Computed values

the reaction cyclo[C(C)CCCHCHCH]* → CCCHCHCHCC* on Ru(10-15) by optB88-vdW//rev-vdW-DF2 (remark: not checked against measurements) -> ΔE_rxn (species adsorbed separately) -0.01 eV
a-HfO2 surface, OH coverage 6.7 nm⁻², reaction O-H* + O-Hf(NEtMe)3* → (O)2Hf(NEtMe)2* + HNEtMe (later ligand exchange; following O-H* + Hf(NEtMe)4 → O-Hf(NEtMe)3* + HNEtMe; the grafted Hf is bonded to two O and one OH of the surface), surface supercell of 1.19 nm² by r2SCAN+rVV10 (remark: not checked against measurements; one patch of a glass that a learned potential made) -> ΔEr at the best site identified, products at infinite separation 0.62 eV, energy of reaction to the adsorbed products (desorption not included) -0.16 eV
CO(ad) → C(ad) + O(ad) on Rh(111) (CO precoverage: 6.0 nm⁻²), A = 1.01 nm² by RPBE//rev-vdW-DF2 (remark: not checked against measurements) -> ΔE_rxn (species adsorbed separately) 1.66 eV
Mo (110), bare, reaction [C6H5N]H* + Mo(NMe2)4 → [C6H5N]Mo(NMe2)3* + HNMe2 (Mo(NMe2)4 = tetrakis(dimethylamido)molybdenum) at a full inhibitor layer of aniline (bound by aniline → C6H6N* + ½ H2; 2.6 per nm²), less one molecule per cell,, supercell area of 1.54 nm² by r2SCAN+rVV10 (remark: not checked against measurements) -> ΔEr for forming the adsorbed products from the non-interacting reactants -1.07 eV, reaction energy between isolated reactants and isolated products -0.78 eV
amorphous Ta2O5 with 4.7 OH per nm², reaction [C2H3O2]H* + Hf(NMe2)4 → [C2H3O2]Hf(NMe2)3* + HNMe2 (Hf(NMe2)4 = tetrakis(dimethylamido)hafnium) at a full inhibitor layer of acetic acid (bound by AcOH + OH* → C2H3O2* + H2O; 3.9 per nm²), 1.27 nm² cell by HSE06-D3(BJ)//r2SCAN+rVV10 (remark: not checked against measurements; one patch of a glass that a learned potential made; the slab has a lower form) -> ΔEr for forming the adsorbed products from the non-interacting reactants -2.73 eV, reaction energy between isolated reactants and isolated products -2.06 eV
TaI5* + AlH3* → AlH3I* + TaI4* step on the (110) surface of Al3Ta with Al termination by rev-vdW-DF2 (remark: this method puts whole depositions too far uphill) -> ΔE_rxn (species adsorbed separately) -1.25 eV
the reaction CCHC* → CHC* + C* on Ir(111) by rev-vdW-DF2 (remark: not checked against measurements) -> ΔE_rxn (species adsorbed separately) 0.10 eV
a-Si3N4 slab terminated by NH2 (4.3 nm⁻²) and NH (4.3 nm⁻²), reaction [C4H10O3Si]H* + HfCl4 → [C4H10O3Si]HfCl3* + HCl at a full inhibitor layer of butyltrihydroxysilane (bound by Si(nBu)(OH)3 + NH2* → SiC4H11O3* + NH3; 3.4 per nm²), less one molecule per cell,, supercell area of 1.16 nm² by r2SCAN+rVV10 (remark: not checked against measurements; its edge-sharing tetrahedra may be unusually reactive; one patch of a glass that a learned potential made; the reference layer relaxed to a lower form; the slab has a lower form) -> ΔEr for forming the adsorbed products from the non-interacting reactants -0.87 eV, reaction energy between isolated reactants and isolated products -0.49 eV
a-SiBCN containing 8 at.% H (Si28B24N54C8H10 cell), reaction Si-N + H2 → Si-H + H-N of one molecule with one Si-N bond, one representative bond of length 1.77 Å between the attacked Si (bound to 4 N) and the departing N (bound to 1 B and 2 Si, at 110° and 130° to the bond) by rev-vdW-DF2 on r2SCAN+rVV10 geometries (remark: the same calculation in r2SCAN+rVV10 missed its lab check on reaction energies; the glass is a bond-switching model; other bonds change too; this glass's gap and easiest reactions may be those of defects; the attacked bond doesn't fully break) -> ΔEr with respect to the isolated gas molecule and the empty glass host (exothermic if < 0) 1.04 eV
the reaction AlH(CH3)2* + TiF4* → AlH(CH3)2F* + TiF3* on Al-terminated γ-TiAl(110) by optB88-vdW//rev-vdW-DF2 (remark: this method puts whole depositions too far uphill) -> ΔE_rxn (species adsorbed separately) 0.41 eV
reaction ScCp2Cl* → ScCpCl* + (Cp)* on Al/Sc-terminated Al3Sc(111) by RPBE//rev-vdW-DF2 (remark: this method puts whole depositions too far uphill) -> ΔE_rxn (species adsorbed separately) -0.57 eV
the reaction MoN(PF3)* → Mo(PF3)* + N* on Mo/N-terminated β-Mo2N(001) by r2SCAN+rVV10//rev-vdW-DF2 (remark: this method puts whole depositions too far uphill) -> ΔE_rxn (species adsorbed separately) 0.53 eV